Task: estimate the r2SCAN+SOC result for AlB2 [P6/mmm].
Answer: electronic density of states near the Fermi level (within about 0.4 eV) 0.117 states/eV per atom

Q: What does HSE06 give for CsRbAu2Cl2F4 [Cm]?
A: The calculated Eg^dir is 2.721 eV.